Calculated properties

* CuPt-ordered InGaP2 [R3m]: DFT-r2SCAN ε_∞ (r2SCAN) 9.63
* PbSnTeSe [R3m]: the study of doping limits (r2SCAN, against HSE06's band edges) E_CBM − E_pin for n-type doping 0.18 eV, lowest Fermi level attainable by p-type doping, referenced to the VBM -0.44 eV
* Lu7Y8WO20(O2)6 [P1]: DFT-r2SCAN (remark: the magnetic order is undecided) net magnetization 0.02 μB/atom
* LuRu [Pm-3m], (2 1 1) facet: DFT-r2SCAN work function Φ 3.58 eV
* Mg7PtMo16O32 [P1]: r2SCAN+U volume per atom 12.2 Å³ per atom
* ZnTi6N4 [Cmcm]: r2SCAN+rVV10 heat of formation -1.59 eV/atom
* Y5Te7 [C2/m]: r2SCAN+rVV10 bulk elastic modulus 39 GPa
* Cs2S2O6 [P63mc]: DFT-r2SCAN density 3.47 g/cm³, formation energy with respect to competing phases 18 meV/atom, cohesive energy (E_coh) 4.22 eV/atom; vs measured: Cs2S2O6 (hexagonal K1_2, P6322): density = 3.49 g/cm³
* Ca24Hf3IrO32 [Pm-3m]: DFT-r2SCAN shear modulus μ 72 GPa, tensile modulus 177 GPa
* CaPdSn [Pnma], (2 0 1) facet: DFT-r2SCAN surface energy 0.96 J/m^2
* SrMg3Ga [P2_1/m]: DFT-r2SCAN shear modulus μ 24 GPa, tensile modulus 58 GPa
* MnHf7Zr8O32 [Fmm2]: DFT-r2SCAN (remark: the magnetic order is undecided) net magnetization 0.06 μB/atom
* Cs3(SeH)Se [P2_1/c]: r2SCAN+rVV10 density 4.21 g/cm³, formation energy with respect to competing phases 52 meV/atom, cohesive energy (E_coh) 2.73 eV/atom
* Sc5GeS5 [C2/m]: r2SCAN+rVV10 net magnetization 0.00 μB/atom
* Rh2O3 [Pbcn]: G0W0 with spin-orbit coupling calculated bandgap energy 1.48 eV; vs measured: Rh2O3 (I, R-3c): band gap = 1.4 eV
* Ba6BiP3 [P21/m]: DFT-HSE06 net magnetization 0.00 μB/atom
* Sc2GaAs [Cmcm]: r2SCAN+rVV10 shear modulus μ 54 GPa, tensile modulus 134 GPa
* CuSi64 [R-3m]: DFT-r2SCAN density 2.38 g/cm³, formation energy with respect to competing phases 30 meV/atom, cohesive energy (E_coh) 4.63 eV/atom, density of states at the Fermi level 0.10 per eV per atom
* ZnSnSbAs [Cc]: DFT-HSE06 calculated minimum direct energy gap 0.52 eV
* Hf4SiC2 [Cmcm]: DFT-PBEsol heat of formation -0.86 eV/atom
* Lu2Te3 [Fddd]: r2SCAN+rVV10 heat of formation -1.55 eV/atom
* TaVC [P3m1]: r2SCAN+rVV10 shear modulus μ 127 GPa, tensile modulus 327 GPa
* Pd5Ge [C2/m], (0 2 3) facet, slab: large: the study of adsorption in HSE06+D4 (starting from r2SCAN's structures) energy change on sulfur adsorption using the HSE06 hybrid functional with Grimme's D4 dispersion -1.811 eV
* Zr2CoP [P2_1/m], (1 0 0) facet: r2SCAN+rVV10 work function Φ 4.02 eV